DFT results

Q: What does rev-vdW-DF2//r2SCAN+rVV10 give for the reaction O-H* + BCl3 → O-BCl2* + HCl (first ligand exchange) on α-cristobalite SiO2(101) with 4.9 single silanols per nm² (1.63 nm² cell) (remark: not checked against measurements)?
A: The E_ads before reaction (negative = bound) is -0.58 eV and the reaction energy at the most stable site found, from separated reactants to separated products is -0.62 eV.